With DFT (r2SCAN), we obtain for AlAu2Mg in P6_3/mmc, no. 194 a width of the energy range where the principal components of Re ε differ in sign of 0.00 eV and an average interband ε₂ between 800 and 2500 nm of 16.
With DFT (r2SCAN), we obtain for Sc2GaSn3 in I41/amd a width of the energy range where the principal components of Re ε differ in sign of 0.00 eV and an average interband ε₂ between 800 and 2500 nm of 50.
With r2SCAN+rVV10, we obtain for Sb in I41/amd a width of the energy range where the principal components of Re ε differ in sign of 0.00 eV and an average interband ε₂ between 800 and 2500 nm of 35.
With DFT (r2SCAN), we obtain for B2GaNi5 in Immm, no. 71 a width of the energy range where the principal components of Re ε differ in sign of 0.00 eV and an average interband ε₂ between 800 and 2500 nm of 44.
Calculations on AuGeMg2 in Pmmn, no. 59 with DFT (r2SCAN) yield a width of the energy range where the principal components of Re ε differ in sign of 0.00 eV and an average interband ε₂ between 800 and 2500 nm of 64.
With DFT (r2SCAN), we obtain for NdNi2Si2 in I4/mmm, no. 139 a width of the energy range where the principal components of Re ε differ in sign of 0.00 eV and an average interband ε₂ between 800 and 2500 nm of 25.
Calculations on Al2Cu15La2 in R-3m, no. 166 with DFT (r2SCAN) yield a width of the energy range where the principal components of Re ε differ in sign of 0.00 eV and an average interband ε₂ between 800 and 2500 nm of 58.
With r2SCAN+rVV10, we obtain for As3La6PS2 in C2/m, no. 12 a width of the energy range where the principal components of Re ε differ in sign of 0.00 eV and an average interband ε₂ between 800 and 2500 nm of 0.59.
With DFT (r2SCAN), we obtain for La3Au4Zn4 in Immm a width of the energy range where the principal components of Re ε differ in sign of 0.00 eV and an average interband ε₂ between 800 and 2500 nm of 45.
Calculations on Sr3Ni2In3 in Cmcm with DFT (r2SCAN) yield a width of the energy range where the principal components of Re ε differ in sign of 0.00 eV and an average interband ε₂ between 800 and 2500 nm of 35.
Calculations on Cu5In7Mg in Imm2, no. 44 with DFT (r2SCAN) yield a width of the energy range where the principal components of Re ε differ in sign of 0.00 eV and an average interband ε₂ between 800 and 2500 nm of 89.
Calculations on ordered CaIn0.5Ga0.5 in P4/mmm, no. 123 with DFT (r2SCAN) yield a width of the energy range where the principal components of Re ε differ in sign of 0.00 eV and an average interband ε₂ between 800 and 2500 nm of 17.
With DFT (r2SCAN), we obtain for CuLa3N in Pnma, no. 62 a width of the energy range where the principal components of Re ε differ in sign of 0.00 eV and an average interband ε₂ between 800 and 2500 nm of 34.
With DFT (r2SCAN), we obtain for P2Pt7Sb2Y in I4/mmm, no. 139 a width of the energy range where the principal components of Re ε differ in sign of 0.00 eV and an average interband ε₂ between 800 and 2500 nm of 39.
Calculations on ordered CaPt2In0.5Ga1.5 in P-4m2, no. 115 with DFT (r2SCAN) yield a width of the energy range where the principal components of Re ε differ in sign of 0.00 eV and an average interband ε₂ between 800 and 2500 nm of 46.
Calculations on Al3CaLa5 in P6_3/mcm, no. 193 with DFT (r2SCAN) yield a width of the energy range where the principal components of Re ε differ in sign of 0.00 eV and an average interband ε₂ between 800 and 2500 nm of 38.